When a vacancy on the Si sublattice near the nitrided SiO<sub>2</sub>/4H-SiC interface on the polar faces (6.4 Å into the 4H-SiC from interface 2, the C face, (000-1), of 4H-SiC against nitrided SiO2, at a site bonded to 4 C) is calculated with HSE (remark: one site in one model; one charge is only metastable; this method missed its lab check), the -3/-4 CTL referenced to the 4H-SiC VBM is 3.16 eV, the -3/-4 transition level below the CBM of 4H-SiC is -0.03 eV, the ε(-3/-4) − E<sub>VBM</sub>, a-SiO<sub>2</sub> is 5.51 eV and the (-3/-4) charge transition level below the CBM of amorphous SiO<sub>2</sub> is 1.97 eV.